Compound & Space group & Case & Functional & Strain-induced change in total energy [meV per atom] & avg. in-plane stress (+ = tension) [GPa] \\
\hline
Ge3Si & R3m & under biaxial strain of -1% in the (10-10) plane & GFN1-xTB (tight binding) & 2.065 & -1.407 \\
FeMgO2 & R-3m & under biaxial strain of -1.6% in the (0001) plane & PET-OMat-S (machine-learned potential) & 4.667 & -4.677 \\